Calculations on pyrite palladium dinitride (space group Pa-3) with DFT-PBEsol yield a volume of 9.5 Å³/atom.
Calculations on At1 Ba1 Na1 O6 Sr1 (space group F-43m) with DFT-HSE06 yield a volume of 14.8 Å³/atom.
Calculations on Al1 Rh4 (space group I4/m) with PET-OMAD-S (machine-learned potential) yield a volume of 13.5 Å³/atom.
With DFT-PBEsol, we obtain for S2 Sc3 Se3 Si1 Y3 (space group P1) a volume of 20.7 Å³/atom.
With DFT-r2SCAN, we obtain for HfTiNi8 (space group P4/m) a volume of 11.8 Å³/atom.
With DFT-r2SCAN, we obtain for B2 Nb3 (space group P4/mbm) a volume of 12.7 Å³/atom.
With DFT-HSE06, we obtain for Mn4AlZn3 (space group I4/mmm) a volume of 15.5 Å³/atom.
Calculations on Cs1 O1 Rb1 (space group R3m) with DFT (LDA) (remark: doubtful: it relaxed to a cell whose proportions differ from the given one's by over 8%) yield a volume of 27.8 Å³/atom.
With DFT-r2SCAN, we obtain for Al1 C1 N1 Si1 (space group P3m1) a volume of 10.4 Å³/atom.
With DFT-PBEsol, we obtain for Al1 Ta5 W4 (space group P4/mmm) a volume of 16.5 Å³/atom.
Calculations on Au1 Ca1 Ga1 In1 (space group Cmc21) with PET-OMat-S (machine-learned potential) yield a volume of 22.4 Å³/atom.
Calculations on Fe1 Ti4 Zn1 (space group P4/mmm) with MACE-MPA-0 (machine-learned potential) yield a volume of 15.5 Å³/atom.
Calculations on Ba1 Hf1 S4 Sr1 (space group Cmmm) with DFT-HSE06 yield a volume of 26.7 Å³/atom.
With CHGNet 0.3.0 (machine-learned potential), we obtain for Ni8 Ti1 (space group I4/mmm) a volume of 11.1 Å³/atom.
With WC, we obtain for B1 Ba1 N3 Pb1 Sr1 (space group I4/mmm) a volume of 18.6 Å³/atom.
With MACE-MPA-0 (machine-learned potential), we obtain for Co1 Ni1 Sb2 Zr2 (space group I-42d) a volume of 18.8 Å³/atom.
With SevenNet-0 (machine-learned potential), we obtain for Fe1 Ni6 Pt2 (space group C2/m) a volume of 12.2 Å³/atom.
With DFT-PBEsol, we obtain for Bi1 Sb5 Te8 (space group Immm) a volume of 32.8 Å³/atom.
With DFT-r2SCAN, we obtain for HfZr2Ru3 (space group P-3m1) a volume of 17.1 Å³/atom.
Calculations on Ba4 Ga6 Pb1 Pt4 Sn1 (space group P1) with DFT-r2SCAN yield a volume of 24.9 Å³/atom.
With DFT-r2SCAN, we obtain for Al1 Cu4 Ga3 Se2 Te6 (space group P1) a volume of 26.0 Å³/atom.
Calculations on C1 S5 Y5 (space group C2/m) with DFT-r2SCAN yield a volume of 22.1 Å³/atom.
With rVV10, we obtain for Ge1 S4 Se4 Sn3 (space group Pm) a volume of 24.5 Å³/atom.
With DFT-PBEsol, we obtain for YRh2GaSi (space group P4/nmm) a volume of 16.6 Å³/atom.
Calculations on cerium gallate (space group R-3c) with SevenNet-l3i5 (machine-learned potential) yield a volume of 12.0 Å³/atom.
With r²SCAN+rVV10, we obtain for Ge1 Sn1 Te1 (space group P21/m) a volume of 31.5 Å³/atom.
Calculations on Hf3TiZn (space group Cmcm) with DFT-PBEsol (remark: doubtful: it relaxed to a cell whose proportions differ from the given one's by over 8%) yield a volume of 18.9 Å³/atom.
With PET-OMAD-S (machine-learned potential), we obtain for Mo5 Nb2 Ti1 (space group I4/mmm) a volume of 15.8 Å³/atom.
Calculations on Au2 Nb1 Ta1 Zr1 (space group Cmcm) with HSE12 yield a volume of 18.4 Å³/atom.
Calculations on Heusler ZrPd2Sn with HISS yield a volume of 17.7 Å³/atom.
With PET-OMAD-S (machine-learned potential), we obtain for Ca2CuGe2 (space group C2/m) a volume of 20.6 Å³/atom.
Calculations on Y6AsS5 (space group C2/m) with PET-MAD-S 1.6 (machine-learned potential) yield a volume of 21.7 Å³/atom.